First-principles data

| compound | system | method | remark | binding energy E$_b$ of the iodine 3d5/2 level with respect to the vacuum level of the surface without adsorbates (calibrated to one measured line) [eV] |
|---|---|---|---|---|
| clean p(2×2)-reconstructed Si$_{0.5}$Ge$_{0.5}$(100) surface with asymmetric dimers | I atom (bonded to Si of the surface) of reacted SiH2I2 (split into H2ISi (on Ge and Si) and I (on Si)), adsorbed at an areal density of 0.82/nm² | r²SCAN ΔSCF on r²SCAN+rVV10 geometries | its lab check passed, but had no case like this; one random arrangement of the alloy; other products may be lower | 624.55 |